First-principles data

| compound | space group | method | ρ_calc [g/cm³] | formation energy ΔE_cp relative to the most competing phases [meV/atom] | cohesion energy [eV atom⁻¹] | electronic DOS g(E_F) [per eV per atom] |
|---|---|---|---|---|---|---|
| Pd6YZr | P4/mmm, #123 | r²SCAN | 10.27 | -5 | 5.18 | 0.19 |